Calculated properties

At the rev-vdW-DF2 level, the reaction IrO(chd)* → Ir(chd)* + O* on Ir(100) (chd: 1,3-cyclohexadiene) shows an Ir-O bond length in the transition state (breaking bond) of 2.30 Å, a magnitude of the imaginary frequency at the transition state in the rigid-slab approximation of 247 1/cm, a net QTAIM charge on the adsorbate in the transition state of -0.60 e and a ZPE(TS) − ZPE(reactant state) of -0.02 eV.